Calculated properties

Crystal; Case; Theory; Remark; Result
clean (0001) facet of Ru; "reaction Ru(tmm)(CO)3 → C7H5O3Ru* + H* (by C-H scission; Ru(tmm)(CO)3 = tricarbonyl(trimethylenemethane)ruthenium) at a full inhibitor layer of pyridine (bound by pyridine → pyridine*; 2.5 per nm²), 1.57 nm² cell"; optB88-vdW//r2SCAN+rVV10; "not checked against measurements; the inhibitors move aside, over an unknown barrier"; energy of the adsorbed products relative to the separated reactants -0.32 eV
dissociation of adsorbed SiH3Br into SiH3* and Br* on Si-terminated Mo3Si(110); -; r2SCAN+rVV10//rev-vdW-DF2; not checked against measurements; reaction energy relative to isolated adsorbed species, without coadsorbate interactions -0.07 eV
*IrO3 → *IrO2 + *O over Ir(111); -; RPBE//rev-vdW-DF2; this method puts whole depositions too far uphill; reaction energy relative to isolated adsorbed species, without coadsorbate interactions -0.78 eV
amorphous SiO_x (x = 1.75) in a supercell of composition Si40O70; reaction Si-O + H2O → Si-OH + H-O of one molecule with one Si-O bond, at one 1.62 Å bond picked as typical, with the attacked Si bonded to 4 O, and the leaving O to 2 Si at an angle of 125° to the bond; r2SCAN+rVV10; "this method missed its lab check on reaction energies; the glass is a bond-switching model"; ΔrE relative to the infinitely separated molecule and glass, negative if exoergic 0.57 eV
Si(100)-(2×1), with one H on each dimer atom; "reaction [C4H9O3P]H* + HfCl4 → [C4H9O3P]HfCl3* + HCl at a full inhibitor layer of butylphosphonic acid (bound by BuPO3H2 + H* → PC4H10O3* + H2; 5.1 per nm²), 1.18 nm² cell"; r2SCAN+rVV10; "not checked against measurements; a chelated product may be lower"; ΔE, separated reactants → separated products 2.04 eV
CH2CH(ads) → CH2(ads) + CH(ads) on mixed-terminated (Al/Sc) Al3Sc(111); -; rev-vdW-DF2; not checked against measurements; reaction energy relative to isolated adsorbed species, without coadsorbate interactions -0.30 eV
clean (111) facet of Cu; "reaction AlMe3 → C3H8Al* + H* (by C-H scission; AlMe3 = trimethylaluminium) at a full inhibitor layer of butanethiol (bound by BuSH → C4H9S* + ½ H2; 6.1 per nm²), less one molecule per cell,, 1.48 nm² cell"; r2SCAN+rVV10; not checked against measurements; energy of the adsorbed products relative to the separated reactants -0.46 eV
cleavage of adsorbed cyclo[CH(SiH)CHCHCHCH] into adsorbed cyclopentadienyl and adsorbed SiH on the Si-terminated NbSi2(10-12) surface; -; RPBE//rev-vdW-DF2; not checked against measurements; reaction energy relative to isolated adsorbed species, without coadsorbate interactions -0.26 eV
amorphous WO3 with 4.1 OH per nm² (a model of tungsten's native oxide); reaction O-H* + MoCp2H2 → O-MoH2(C5H5)* + CpH (MoCp2H2 = bis(cyclopentadienyl)dihydridomolybdenum), 1.46 nm² cell; HSE06-D3(BJ)//r2SCAN+rVV10; "not checked against measurements; one patch of a glass that a learned potential made"; "energy of the adsorbed products relative to the separated reactants -0.78 eV; ΔE, separated reactants → separated products 0.61 eV; product desorption energy 1.39 eV"
amorphous Ta2O5 with 4.7 OH per nm²; reaction O-H* + Hf(MeCp)2Me2 → O-Hf(MeCp)2Me* + CH4 (Hf(MeCp)2Me2 = dimethylbis(methylcyclopentadienyl)hafnium), 1.27 nm² cell; r2SCAN+rVV10; "not checked against measurements; one patch of a glass that a learned potential made; the slab has a lower form"; "energy of the adsorbed products relative to the separated reactants -3.24 eV; ΔE, separated reactants → separated products -2.98 eV; product desorption energy 0.25 eV"
Rh(PF3)2* + AlH3Cl* -> RhH(PF3)2* + AlH2Cl* on Al/Rh-terminated RhAl (110); -; r2SCAN+rVV10//rev-vdW-DF2; this method puts whole depositions too far uphill; reaction energy relative to isolated adsorbed species, without coadsorbate interactions -0.33 eV
the reaction CH3C(CH2)NC* → CH2C(CH2)NC* + H* on Ni/Si-terminated NiSi(111); -; RPBE//rev-vdW-DF2; "not checked against measurements; the surface itself rearranges"; reaction energy relative to isolated adsorbed species, without coadsorbate interactions 0.18 eV
(100) surface of Si0.5Ge0.5 in the 2×1 reconstruction with one H at each end of every dimer; "etch step (*Si)GeH3 + *Si-H → *Si + *Si + GeH4(g) (GeH4 leaving, with a neighbour's H; once the site has reacted with 2 H2), at the Ge that starts bonded to H at 1.53, H at 1.53, H at 1.54 and Si at 2.39 Å, whose 2.39 Å bond breaks, 1.22 nm² cell"; r2SCAN+rVV10; "not checked against measurements; may include the relief of strain in an etched pit; one random arrangement of the alloy"; reaction energy (to the adsorbed products, before desorption) 1.68 eV
the reaction CH2NH* → CH2* + NH* on Si-terminated IrSi(011) (axes b < a < c); -; RPBE//rev-vdW-DF2; not checked against measurements; reaction energy relative to isolated adsorbed species, without coadsorbate interactions 0.59 eV
the reaction Al(CH3CH(CH2)CH3)3I* → Al(CH3CH(CH2)CH3)3* + I* on Al-terminated Al3Ti(110); -; rev-vdW-DF2; this method puts whole depositions too far uphill; reaction energy relative to isolated adsorbed species, without coadsorbate interactions -0.12 eV
a-Si3N4; reaction Si-N + H2S → Si-SH + H-N of one molecule with one Si-N bond, at one 1.82 Å bond picked for a low transition state, with the attacked Si bonded to 4 N, and the leaving N to 3 Si at angles of 90° and 134° to the bond; PBE0-D3(BJ) on r2SCAN+rVV10 geometries; "the same calculation in r2SCAN+rVV10 missed its lab check on reaction energies; a learned potential made the glass; other bonds change too"; ΔrE relative to the infinitely separated molecule and glass, negative if exoergic 0.80 eV
clean (110) facet of Mo; "reaction MoCl5 → MoCl4* + Cl* at a full inhibitor layer of 1-hexene (bound by BuCHCH2 → C6H11* + ½ H2; 0.7 per nm²), 1.54 nm² cell"; rev-vdW-DF2//r2SCAN+rVV10; "not checked against measurements; other bonds change too"; energy of the adsorbed products relative to the separated reactants -9.53 eV
elementary step *SiHOCH(CH2N(CH3)2)(CH3) → *SiOCH(CH2N(CH3)2)(CH3) + *H over NiSi2(111) (Si-terminated); -; RPBE//rev-vdW-DF2; not checked against measurements; reaction energy relative to isolated adsorbed species, without coadsorbate interactions -0.01 eV
MoON* dissociation to MoO* and N* on β-Mo2N(001) (Mo/N termination); -; optB88-vdW//rev-vdW-DF2; this method puts whole depositions too far uphill; reaction energy relative to isolated adsorbed species, without coadsorbate interactions 0.31 eV
amorphous Si2N2O (1.7 NH2/nm², 3.4 OH/nm², 3.4 NH/nm²); reaction O-H* + SnCl4 → O-SnCl3* + HCl, 1.18 nm² cell; ωB97M-V//r2SCAN+rVV10; "not checked against measurements; its edge-sharing tetrahedra may be unusually reactive; one patch of a glass that a learned potential made; the slab has a lower form"; "energy of the adsorbed products relative to the separated reactants -0.36 eV; ΔE, separated reactants → separated products -0.16 eV; product desorption energy 0.21 eV"
SiHCl2_ad → SiHCl_ad + Cl_ad on PtSi (011) (Si-terminated, axes b < a < c); -; optB88-vdW//rev-vdW-DF2; not checked against measurements; reaction energy relative to isolated adsorbed species, without coadsorbate interactions -0.28 eV
the reaction SiH2* → SiH* + H* on Si-terminated TaSi2(10-12); -; r2SCAN+rVV10//rev-vdW-DF2; not checked against measurements; reaction energy relative to isolated adsorbed species, without coadsorbate interactions -0.29 eV
the reaction C2H5* → CH3CH* + H* on Co/Si-terminated CoSi2(110); -; optB88-vdW//rev-vdW-DF2; not checked against measurements; reaction energy relative to isolated adsorbed species, without coadsorbate interactions 0.01 eV
the reaction W(CH3)Br* → WBr* + CH3* on W(110); -; r2SCAN+rVV10//rev-vdW-DF2; this method puts whole depositions too far uphill; reaction energy relative to isolated adsorbed species, without coadsorbate interactions 0.07 eV
the reaction TaNCl2* → TaCl2* + N* on N-terminated ε-TaN(10-11); -; rev-vdW-DF2; this method puts whole depositions too far uphill; reaction energy relative to isolated adsorbed species, without coadsorbate interactions 1.11 eV
dissociation step B2* → 2B* on the Si-terminated t-MoSi2(112) surface; -; r2SCAN+rVV10//rev-vdW-DF2; "not checked against measurements; the surface itself rearranges; an adsorbed atom has sunk below the surface"; reaction energy relative to isolated adsorbed species, without coadsorbate interactions 0.00 eV
elementary step CH3N(CH2)CH2CHN(CH3)CH3* → CH3N(CH2)CH2CHN(CH2)CH3* + H* at the Co/Si-terminated (100) surface of CoSi; -; RPBE//rev-vdW-DF2; not checked against measurements; reaction energy relative to isolated adsorbed species, without coadsorbate interactions 0.54 eV
clean MgO(100) surface; "etch step *OH + *OH → *O + H2O(g) (H2O forming from OH and a neighbouring OH; once the site has reacted with 2 HCl), 1.41 nm² cell"; HSE06-D3(BJ)//r2SCAN+rVV10; "not checked against measurements; the initial surface may have a lower form"; "energy change on reaction to the separated products 1.68 eV; reaction energy (to the adsorbed products, before desorption) 1.85 eV"
amorphous Al2O3 with 7.2 OH/nm²; reaction O-H* + SiH3Me → O-SiH2Me* + H2 (SiH3Me = methylsilane), 1.11 nm² cell; ωB97M-V//r2SCAN+rVV10; "not checked against measurements; one patch of a glass that a learned potential made; other bonds change too; the slab has a lower form"; "energy of the adsorbed products relative to the separated reactants -0.83 eV; ΔE, separated reactants → separated products -0.69 eV; product desorption energy 0.14 eV"
hydrogenated amorphous silicon carbide (a-SiC:H, 42 at.% H, Si40C44H60 cell); reaction Si-Si + HCl → Si-Cl + H-Si of one molecule with one Si-Si bond, mean over 3 typical bonds; rev-vdW-DF2 on r2SCAN+rVV10 geometries; "the same calculation in r2SCAN+rVV10 missed its lab check on reaction energies; the glass is a bond-switching model; many such bonds gave no path"; ΔrE relative to the infinitely separated molecule and glass, negative if exoergic 0.18 eV
dissociation of adsorbed CH3CH2CH into adsorbed CH3CH2C and an adsorbed H atom on Al-terminated γ-TiAl(110); -; rev-vdW-DF2; not checked against measurements; reaction energy relative to isolated adsorbed species, without coadsorbate interactions -0.39 eV
amorphous carbon-doped silicon oxide (SiCOH) with a methyl/Si molar ratio of two thirds (represented by Si27C18O45H54); reaction Si-O + H2S → Si-SH + H-O of one molecule with one Si-O bond, at one 1.63 Å bond picked for a low transition state, with the attacked Si bonded to 3 O and 1 C, and the leaving O to 2 Si at an angle of 140° to the bond; r2SCAN on r2SCAN+rVV10 geometries; "the same calculation in r2SCAN+rVV10 missed its lab check on reaction energies; the glass is a bond-switching model"; ΔrE relative to the infinitely separated molecule and glass, negative if exoergic 0.44 eV